First-principles data

Q: What does r²SCAN give for AlY2Zn (110) (space group Fm-3m) (5.0 Å thick)?
A: The mean nearest-neighbor separation is 3.004 Å, the film thickness t from the outermost nuclear positions is 2.883 Å and the minimum interatomic distance is 2.973 Å.

Task: estimate the r²SCAN result for CMn2Zn (10-10) (space group P63/mmc) (4.9 Å thick).
Answer: mean nearest-neighbor separation 2.094 Å, film thickness t from the outermost nuclear positions 5.756 Å and minimum interatomic distance 1.943 Å

Task: estimate the r²SCAN result for Sc3Si2Zn4 (10-10) (space group P-62m) (5.6 Å thick).
Answer: mean nearest-neighbor separation 2.585 Å, film thickness t from the outermost nuclear positions 4.561 Å and minimum interatomic distance 2.509 Å

Q: What does r²SCAN give for C5HfTi4 (110) (space group I4/mmm) (8.7 Å thick)?
A: The mean nearest-neighbor separation is 2.129 Å, the film thickness t from the outermost nuclear positions is 6.824 Å and the minimum interatomic distance is 2.077 Å.

Task: estimate the r²SCAN result for Mg2NSc6 (111) (space group Fm-3m) (5.2 Å thick).
Answer: mean nearest-neighbor separation 2.393 Å, film thickness t from the outermost nuclear positions 2.582 Å and minimum interatomic distance 2.176 Å

Q: What does HSE06 give for the (100) surface of Pb3Sn2S4Se (space group I4mm) (8.3 Å film)?
A: The mean nearest-neighbor separation is 2.682 Å, the film thickness t from the outermost nuclear positions is 7.636 Å and the minimum interatomic distance is 2.575 Å.

Task: estimate the r²SCAN result for BiPd4Pt4 (110) (space group I4/mmm) (12.0 Å thick).
Answer: mean nearest-neighbor separation 2.750 Å, film thickness t from the outermost nuclear positions 10.20 Å and minimum interatomic distance 2.680 Å

Q: What does r²SCAN give for CoIr2Mo (100) (space group I4/mmm) (5.7 Å thick)?
A: The mean nearest-neighbor separation is 2.619 Å, the film thickness t from the outermost nuclear positions is 3.800 Å and the minimum interatomic distance is 2.588 Å.

Q: What does HSE06 give for the (10-10) surface of α-UO3 (space group P-3m1) (9.8 Å film)?
A: The mean nearest-neighbor separation is 2.111 Å, the film thickness t from the outermost nuclear positions is 8.661 Å and the minimum interatomic distance is 2.030 Å.

Task: estimate the PBEsol result for InLa2O6Sc (010) (space group P21/c) (8.5 Å thick).
Answer: mean nearest-neighbor separation 2.134 Å, film thickness t from the outermost nuclear positions 7.385 Å and minimum interatomic distance 1.970 Å

Q: What does r²SCAN give for Al2LaSc2 (100) (space group P4/mbm) (8.5 Å thick)?
A: The mean nearest-neighbor separation is 2.965 Å, the film thickness t from the outermost nuclear positions is 7.018 Å and the minimum interatomic distance is 2.912 Å.

Q: What does HSE06 give for the (001) surface of InCrO3 (space group Pnma) (10.3 Å film) (remark: not the ground state)?
A: The mean nearest-neighbor separation is 1.984 Å, the film thickness t from the outermost nuclear positions is 9.375 Å and the minimum interatomic distance is 1.874 Å.

Q: What does r²SCAN give for Al3Au2NiSc2Zr (010) (space group Amm2) (12.5 Å thick)?
A: The mean nearest-neighbor separation is 2.634 Å, the film thickness t from the outermost nuclear positions is 10.91 Å and the minimum interatomic distance is 2.454 Å.

Task: estimate the PBEsol result for the (11-20) surface of HfInSe2 (space group R3m) (3.6 Å film).
Answer: mean nearest-neighbor separation 2.695 Å, film thickness t from the outermost nuclear positions 2.712 Å and minimum interatomic distance 2.551 Å

Q: What does r²SCAN give for the (010) surface of MgIn2 (space group Cm) (8.4 Å film)?
A: The mean nearest-neighbor separation is 3.040 Å, the film thickness t from the outermost nuclear positions is 6.596 Å and the minimum interatomic distance is 2.961 Å.

Q: What does r2SCAN+D3(BJ) give for a sheet of Mo3NbS8 (space group Cm) (2-layer-thick film)?
A: The mean nearest-neighbor separation is 2.405 Å, the vertical height h between the lowest and highest atoms is 9.160 Å and the mean layer spacing is 6.025 Å.

Task: estimate the HSE06 result for As3Ga3InP (11-20) (space group R3m) (4.0 Å thick).
Answer: mean nearest-neighbor separation 2.392 Å, film thickness t from the outermost nuclear positions 2.900 Å and minimum interatomic distance 2.290 Å

Task: estimate the PBEsol result for a (101) film of Ge2Ru3Ta (≈11-Å-thick layer with the outermost Ru substituted by Pd, indices in the ordered crystal's lattice basis).
Answer: mean nearest-neighbor separation 2.546 Å, vertical height h between the lowest and highest atoms 10.58 Å and substituent–host NN distance in the slab 2.521 Å

Q: What does r²SCAN give for AlPd2Sr (010) (space group Pmmn) (13.8 Å thick)?
A: The mean nearest-neighbor separation is 2.705 Å, the film thickness t from the outermost nuclear positions is 12.87 Å and the minimum interatomic distance is 2.514 Å.

Task: estimate the r²SCAN result for the (001) surface of ZrNi4P2 (space group P42/mnm) (8.9 Å film).
Answer: mean nearest-neighbor separation 2.284 Å, film thickness t from the outermost nuclear positions 7.230 Å and minimum interatomic distance 2.186 Å

Task: estimate the r²SCAN result for PdSr2 (100) (space group I4/mcm) (3.7 Å thick).
Answer: mean nearest-neighbor separation 2.873 Å, film thickness t from the outermost nuclear positions 2.488 Å and minimum interatomic distance 2.873 Å

Q: What does r²SCAN give for the (001) surface of Sc4O5 (space group I4/m) (8.6 Å film)?
A: The mean nearest-neighbor separation is 2.106 Å, the film thickness t from the outermost nuclear positions is 6.950 Å and the minimum interatomic distance is 2.057 Å.

Q: What does r²SCAN give for the (110) surface of NbPd (space group P4/mmm) (5.9 Å film)?
A: The mean nearest-neighbor separation is 2.732 Å, the film thickness t from the outermost nuclear positions is 3.844 Å and the minimum interatomic distance is 2.705 Å.

Task: estimate the r²SCAN result for the (001) surface of Sr3MgIn (space group Cmcm) (11.5 Å film).
Answer: mean nearest-neighbor separation 3.430 Å, film thickness t from the outermost nuclear positions 9.059 Å and minimum interatomic distance 3.380 Å